Crystal  Space group  Theory  Remark  Result
zinc hydride(111)  P42/mnm  r2SCAN  perhaps lowered by a distortion  E_surf 0.35 J m-2
Ir5Si3  Pbam  r2SCAN  -  cell volume per atom 13.7 Å3/atom
Ag3In2AlO6  C2/m  r2SCAN  without LO-TO splitting  highest optical phonon frequency at Γ 646 cm⁻¹
FeAlF5  Cmcm  r2SCAN+U  -  formation enthalpy -3.29 eV atom⁻¹